DFT results

monoclinic Cr₂NbSe₆ [C2/m], two-dimensional crystal, 2L / r2SCAN+rVV10 / density of states within about 0.2 eV of the Fermi energy: 0.356 states/eV per atom / spin polarisation near the Fermi level: 49.84 % / largest single-site spin moment (m_max): 2.840 μB
Zr3Fe [P4/mmm], (110) surface, 4.5 Å film / LDA / density of states within about 0.2 eV of the Fermi energy: 1.402 states/eV per atom
rhombohedral Co₄Fe (0001) surface [R3̄m], 12.0 Å thick film / PBEsol / density of states within about 0.2 eV of the Fermi energy: 1.041 states/eV per atom / spin polarisation near the Fermi level: -74.27 % / largest single-site spin moment (m_max): 2.638 μB
TiMn2S6 [C2/m], sheet, 1 layer / rVV10 / density of states within about 0.2 eV of the Fermi energy: 0.238 states/eV per atom / spin polarisation near the Fermi level: -36.44 % / largest single-site spin moment (m_max): 2.752 μB
CaIn2Ir4Sn4, (001) film, about 14 Å thick (on the ordered crystal's own axes), with Ge for the outermost Sn / HSE06 / density of states within about 0.2 eV of the Fermi energy: 0.363 states/eV per atom
SnAg₄Se₅, (001) thin film, ca. 8 Å thick, outermost tin exchanged for zirconium / HSE06 (remark: doubtful) / density of states within about 0.2 eV of the Fermi energy: 0.302 states/eV per atom
orthorhombic Ag₂H₂F₅ (010) surface [Immm], 4.8 Å thick film / PBEsol / density of states within about 0.2 eV of the Fermi energy: 0.609 states/eV per atom
trigonal Cu₂RhMg₃ (101̄0) surface [P3̄m1], 7.6 Å thick film / HSE06 / density of states within about 0.2 eV of the Fermi energy: 0.299 states/eV per atom
ScAgSn [P-6m2], (11-20) surface, 4.7 Å film / PBEsol / density of states within about 0.2 eV of the Fermi energy: 1.050 states/eV per atom
Pt4GaSn [P4/mmm] / HSE03 / density of states within about 0.2 eV of the Fermi energy: 0.301 states/eV per atom
Ni2AgAl3 [P4/mmm], (110) surface, 10.2 Å film / HSE06 (remark: doubtful) / density of states within about 0.2 eV of the Fermi energy: 0.290 states/eV per atom
tetragonal AuTa₃ (110) surface [P4/mmm], 9.5 Å thick film / HSE06 (remark: doubtful) / density of states within about 0.2 eV of the Fermi energy: 0.658 states/eV per atom
ZrIr6Al5 [Cmmm], (010) surface, 12.5 Å film / r2SCAN / density of states within about 0.2 eV of the Fermi energy: 0.516 states/eV per atom
tetragonal CoLaGeN [P4/nmm] / HSE06 / density of states within about 0.2 eV of the Fermi energy: 0.280 states/eV per atom
trigonal Ga₂Mn₂Si [P3̄m1] / r2SCAN+rVV10 / density of states within about 0.2 eV of the Fermi energy: 0.455 states/eV per atom / spin polarisation near the Fermi level: -38.10 % / largest single-site spin moment (m_max): 2.543 μB
TiNb2V [F-43m], (110) surface, 4.5 Å film / r2SCAN / density of states within about 0.2 eV of the Fermi energy: 1.014 states/eV per atom / spin polarisation near the Fermi level: 4.04 % / largest single-site spin moment (m_max): 2.004 μB